{"compound": "Zr2BTe (11-20) surface", "space_group": "#194", "system": "5.4 Å slab", "method": "HSE06 hybrid DFT", "workfunction [eV]": 3.70}
{"compound": "WMoSTe3", "space_group": "P21/m", "system": "sheet, 1 layer", "method": "HSE06 hybrid DFT", "theoretical smallest direct gap [eV]": 1.618}
{"compound": "Pb4CdS5 (110) surface", "space_group": "#79", "system": "12.9 Å slab", "method": "DFT (PBEsol)", "theoretical electronic band gap [eV]": 1.24}
{"compound": "Cr3Si4 (110) surface", "space_group": "#139", "system": "4.3 Å slab", "method": "mBEEF", "density of electronic states g(E) within roughly 0.2 eV on either side of the Fermi level [states/eV per atom]": 0.451, "spin polarisation in the vicinity of the Fermi level [%]": -13.50, "highest spin magnetic moment among all atomic sites [μ_B]": 1.922}
{"compound": "Ru2Co3Ni (11-20) surface", "space_group": "#156", "system": "3.9 Å slab", "method": "HSE06 hybrid DFT", "theoretical electronic band gap [eV]": 0.00}
{"compound": "Tl4ZnHgSn2S8", "space_group": "#3", "method": "SCAN+rVV10", "hole conductivity effective mass (directional harmonic mean) [m0]": 0.897}
{"compound": "strontium peroxide", "space_group": "#63", "system": "Lu(Sr), 1 out of 12", "method": "optB88-vdW", "theoretical largest energy gap near the Fermi level [eV]": 1.650, "theoretical HOMO-LUMO gap [eV]": 0.826}
{"compound": "MgSc2TaN4", "space_group": "#10", "system": "neutral V(N) (next to 2 Mg, 3 Sc and 1 Ta), 32-atom simulation cell", "method": "r2SCAN meta-GGA", "average outward relaxation of the first-neighbor shell around the defect [angstrom]": 0.070, "maximum atomic displacement in the host lattice [angstrom]": 0.125}
{"compound": "Mo9PtNiCu", "space_group": "P4mm", "system": "Nb substituting for Mo (next to 8 Mo and 4 Ni), 1 in 36", "method": "r2SCAN meta-GGA", "substitution energy E_sub [eV]": -0.07}
{"compound": "strontium diphosphate", "space_group": "#12", "method": "HSE12s", "theoretical smallest direct gap [eV]": 7.321}
{"compound": "LiBaNb2O6", "space_group": "#123", "method": "r2SCAN meta-GGA", "average volume per atom [Å³/atom]": 13.0}
{"compound": "Ti5Si2Bi", "space_group": "#69", "system": "As(Si), 1 out of 8", "method": "HSE12s", "density of electronic states g(E) within roughly 0.4 eV on either side of the Fermi level [states/eV per atom]": 0.686}
{"compound": "MgRh5Zn4 (110) surface", "space_group": "#123", "system": "6.4 Å slab", "method": "BLYP", "remark": "doubtful: it includes the strain energy of another functional's geometry", "specific surface energy [J/m^2]": 1.29}
{"compound": "PdNi5", "space_group": "#189", "method": "MEAM (force field)", "bulk modulus B [GPa]": 186}
{"compound": "OsRuP4 (110) surface", "space_group": "#10", "system": "10.1 Å slab", "method": "BLYP", "workfunction [eV]": 4.65}
{"compound": "TaTi3Si4", "space_group": "Cmc21", "method": "PET-OMAD-S (machine-learned potential)", "average volume per atom [Å³/atom]": 14.6}
{"compound": "TiW2MoAl12", "space_group": "#25", "system": "neutral O(i), pure-element reservoirs, 32-atom supercell", "method": "r2SCAN meta-GGA", "E_form [eV]": -1.42}
{"compound": "AuCu2Zn", "space_group": "Pmm2", "system": "(110) surface, 6.5 Å film", "method": "HSE12s", "workfunction [eV]": 4.64}
{"compound": "MgTi2C (11-20) surface", "space_group": "#160", "system": "7.7 Å slab", "method": "PET-OMAD-S (machine-learned potential)", "specific surface energy [J/m^2]": 2.16}
{"compound": "NbVNi", "space_group": "#38", "system": "Zr(V) (site 1 of 3), 1 out of 12", "method": "r2SCAN meta-GGA", "density of electronic states g(E) within roughly 0.4 eV on either side of the Fermi level [states/eV per atom]": 1.093}
{"compound": "BaPt2Zn4", "space_group": "P42/mnm", "method": "r2SCAN meta-GGA", "density of electronic states g(E) within roughly 0.4 eV on either side of the Fermi level [states/eV per atom]": 0.277}
{"compound": "Au5Ga2SnPb", "space_group": "#8", "method": "r2SCAN meta-GGA", "mean interatomic distance between tin and its 7 nearest neighbouring atoms [angstrom]": 2.930, "mean interatomic distance between lead and its 7 nearest neighbouring atoms [angstrom]": 3.015}
{"compound": "lanthana", "space_group": "#148", "system": "Y(La) (site 2 of 3), 1 out of 12", "method": "DFT (PBEsol)", "substitution energy E_sub [eV]": -0.46}
{"compound": "Ta2NbGa2", "space_group": "P4/mbm", "system": "(100) surface, 6.8 Å film", "method": "WC", "theoretical electronic band gap [eV]": 0.00}
{"compound": "BaCu6SeTe6", "space_group": "#3", "system": "Bi(Te) (site 2 of 4), 1 out of 12", "method": "DFT (PBEsol)", "theoretical HOMO-LUMO gap [eV]": 0.000}
{"compound": "Ca4YSe5", "space_group": "#87", "system": "Cl(Se) (next to 4 Ca and 2 Y), 1 out of 15", "method": "vdW-DF-C09", "density of electronic states g(E) within roughly 0.4 eV on either side of the Fermi level [states/eV per atom]": 0.288}
{"compound": "SrLaAg10", "space_group": "#47", "system": "neutral V(Ag) (site 2 of 5), pure-element reservoirs, 24-atom supercell", "method": "PET-OMat-S (machine-learned potential)", "E_form [eV]": 0.72}
{"compound": "Co2AgSn4 (10-11) surface", "space_group": "#166", "system": "10.7 Å slab", "method": "r2SCAN+rVV10", "density of electronic states g(E) within roughly 0.2 eV on either side of the Fermi level [states/eV per atom]": 0.702}
{"compound": "In3Al4P2As5", "space_group": "#8", "method": "MACE-MPA-0 (machine-learned potential)", "bulk modulus B [GPa]": 70}
{"compound": "Nb6CuP2", "space_group": "#189", "method": "HSE06 hybrid DFT", "density of electronic states g(E) within roughly 0.4 eV on either side of the Fermi level [states/eV per atom]": 0.576}
{"compound": "YbPb", "space_group": "P4/mmm", "system": "(101) surface, 5.5 Å film", "method": "MS-PBEl", "remark": "4f levels left out", "theoretical electronic band gap [eV]": 0.00}
{"compound": "TaW2S4Se2", "space_group": "#8", "system": "neutral V(Se) (next to 1 Ta and 2 W), 27-atom simulation cell", "method": "r2SCAN+D3(BJ)", "average outward relaxation of the first-neighbor shell around the defect [angstrom]": -0.006, "maximum atomic displacement in the host lattice [angstrom]": 0.084}